DFT results

GaN, Fe_Ga-P_N, charge 0, C3v symmetry, local vibrational mode: the highest of 2, 2-fold degenerate, in a phonon gap
functional: RPBE at r2SCAN's lattice
remark: its lab check passed, but had no case like this
harmonic frequency: 449 cm-1

CdTe, point defect Bi_Cd, in the growth that favours it most, with chemical potentials relative to the elements of 0 eV for Bi and -0.59 eV for Cd
functional: r2SCAN+rVV10 with HSE06 band edges + a polaron self-interaction correction
remark: not checked against measurements
energy of formation for net charge 0 with the electron chemical potential at the VBM: 1.41 eV

rutile SnO2, F_O-N_O, charge 0, C2v symmetry, local vibrational mode: the 3rd highest of 3, in a phonon gap
functional: r²SCAN
remark: its lab check passed, but had no case like this
harmonic frequency: 426 cm-1

the reaction HCOOH* → HCO* + OH* on Mo(321) precovered with 10.8 F per nm², 1.11 nm² cell
functional: harmonic transition-state theory on optB88-vdW//rev-vdW-DF2
remark: the same calculation in rev-vdW-DF2 missed its lab check on clean surfaces' barriers; any barrier to entering the layer is left out
base-10 logarithm of the reaction probability per incident gas molecule at 300 °C, if not blocked by the layer: -3.2

AlN, Si_Al-V_N, net spin 0 μB at charge -2 and 1 μB at charge -3
functional: HSE06
remark: one charge is never the lowest (negative U)
ΔQ (-2/-3): 3.84 amu^½ Å
largest atom displacement on changing charge state, -2/-3: 0.71 angstrom

zincblende SiGe, V_Ge-V_Ge, an ordered alloy, net spin 1 μB at charge -1 and 0 μB at charge -2
functional: r2SCAN + one-dimensional multiphonon theory with HSE06 coupling
remark: the same atoms are lower as another defect; from an extrapolated curve; such values missed their lab check badly, and real capture can be far faster
direct non-radiative multiphonon capture cross-section for electrons at 300 K, defect initially in charge state -1: 4.9e-17 cm²

hexagonal TaB2 (P6/mmm), Cd diffusion via vacancies, on Ta's site, paired with a vacancy of Ta
functional: r²SCAN
remark: not checked against measurements; the ideal crystal is unstable in this method; a structure wasn't relaxed in its final electronic state; activation energies built on it missed their lab check
in-plane migration barrier, (001) plane: 6.02 eV
upper bound on the migration barrier for three-dimensional diffusion: 8.06 eV
E_saddle,max (solute hops) − E_min (solute–vacancy pair): 0.61 eV

otherwise bare Si(001)-(2×1), reaction SiHCl2* → SiCl2* + H* (decomposition of an adsorbed fragment; the group's H moves to a surface Si atom that is three or more bonds from its site, and its Si atom bonds to a surface Si atom that is bonded to its site) at neighbouring atoms of two dimers in one row (Si-SiHCl2 and Si-H), 2.36 nm² cell
functional: r2SCAN+rVV10
remark: not checked against measurements; the reference surface isn't in its lowest form; the reference surface relaxed to a lower form
reaction energy: -0.74 eV
energy of reaction to the product, lowest-energy site found: -0.88 eV

Pca2_1 HfO2 (101) slab in vacuum (12 cation layers), polar axis c, with 3 H2O taken up on each face and 1 × (H⁺ taken off on the positive face and H⁺ added on the negative face) per 36 Å² cell
functional: r2SCAN+rVV10
remark: not checked against measurements; the bare film is only metastable; some molecules are loosely bound and turn easily; sensitive to the arrangement of H
shift in bulk-based ionization potential from the bare-slab value (averaged over both surfaces): -0.36 eV

F/Ge(110) at a coverage of one F on every top-layer Ge atom, etch step (*Ge)(*GeF)GeF2 + HCl(g) → (*Ge)GeClF2 + *GeHF (HCl breaking the Ge-Ge chain bond; once the site has reacted with 1 F2), 1.36 nm² cell
functional: transition-state theory on HSE06-D3(BJ)//r2SCAN+rVV10
remark: r2SCAN+rVV10 missed its lab check on barriers
log₁₀[r(1 Torr, 25 °C)/s⁻¹] for reaction from the gas phase (r per free site): -17.2
log₁₀[r(1 Torr, 250 °C)/s⁻¹] for reaction from the gas phase (r per free site): -8.4
log₁₀[r(1 Torr, 600 °C)/s⁻¹] for reaction from the gas phase (r per free site): -3.5
log₁₀[k(25 °C)/s⁻¹] for reaction from the adsorbed complex: -12.5
log₁₀[k(250 °C)/s⁻¹] for reaction from the adsorbed complex: -1.7
log₁₀[k(600 °C)/s⁻¹] for reaction from the adsorbed complex: 4.0

a Mo vacancy near the interface of amorphous SiO2 on monolayer MoS2, 3.1 Å into the monolayer MoS2 from interface 1, at a site bonded to 6 S
functional: HSE06+D3(BJ)
remark: one site in one model; includes a wider rearrangement of the stack; the carrier is trapped on other atoms nearby; not converged with the cell's size; a broken-symmetry spin state; this method missed its lab check
effective correlation energy U for defect charge q = -2: 1.12 eV

decomposition of surface-bound CCCHC(O)CO to surface-bound CCCHC(C)O and oxygen adatom on Rh(100)
functional: r2SCAN+rVV10//rev-vdW-DF2
remark: not checked against measurements
energy of reaction with all species adsorbed separately: 0.03 eV